Computed values

| Crystal | Case | Functional | Remark | log10 of the net rate per site in s⁻¹ at 150 °C, ignoring competing reactions | log10 of the net rate per site in s⁻¹ at 250 °C, ignoring competing reactions | log10 of the net rate per site in s⁻¹ at 350 °C, ignoring competing reactions |
|---|---|---|---|---|---|---|
| bare (0001) face of ruthenium | reaction Ru(EtCp)2 → C14H17Ru* + H* (by C-H scission; Ru(EtCp)2 = bis(ethylcyclopentadienyl)ruthenium) at a full inhibitor layer of trimethylamine (bound by NMe3 → C3H8N* + ½ H2; 3.2 per nm²), cell footprint 1.57 nm², gas pressure set to 10 Pa | transition-state theory on r2SCAN+rVV10 | not checked against measurements; an unconfirmed saddle; assumes that the H is carried off; with estimated vibrations | -3.7 | -3.3 | -3.0 |